Simulation summary

r2SCAN+rVV10 predicts that the reaction Hf(OtBu)4 → Hf(OtBu)3* + OtBu* (Hf(OtBu)4 = tetrakis(tert-butoxo)hafnium) on bare W(110) (1.48 nm² cell) (remark: crowded by its periodic images) has a Bader charge of the reacting W atom at the transition state of 0.40 e, a Bader charge of the reacting Hf atom at the transition state of 2.08 e and a Bader charge of the reacting O atom at the transition state of -1.17 e.
r2SCAN+rVV10 gives the reaction C4H9S* + H2 → BuSH + H* at a full inhibitor layer of butanethiol (bound by BuSH + OH* → C4H9S* + H2O; 4.1 per nm²) on amorphous WO3 with 4.1 OH per nm² (a model of tungsten's native oxide) (1.46 nm² cell) (remark: one patch of a glass that a learned potential made) a Bader charge of the reacting W atom at the transition state of 2.92 e and a Bader charge of the reacting S atom at the transition state of -0.29 e.
r2SCAN+rVV10 predicts that the reaction H2 → H* + H* (on the surface's metal atoms) on bare tetragonal W2N(001), of the β-Mo2N type (1.46 nm² cell) (remark: the slab has a lower form) has a Bader charge of the reacting W atom at the transition state of 1.12 e.